Computed values

PBEsol gives Mn$_{2}$CdS$_{4}$ (Fd$\bar{3}$m, no. 227) (remark: not the ground state) a magnetic moment per atom of 1.12 μB per atom.

PBE gives the (11$\bar{2}$0) face of BiZnHgBr (P3m1, no. 156) (7.0 Å thick film) an IP of 4.73 eV.

PET-MAD-S 1.6 (machine-learned potential) gives the (001) face of Sn$_{4}$Pt (Ccce, no. 68) (9.8 Å thick film) a γ$_{surf}$ of 0.60 J/m^2.

PBE predicts that Fe5PtNi4 (P2/m) has an electronic DOS in a window of about ±0.4 eV centered on the Fermi energy of 0.776 states/eV per atom, a spin polarization P close to the Fermi level of -46.21 % and a largest local spin magnetic moment μ$_{spin}$ of 2.695 μ_B.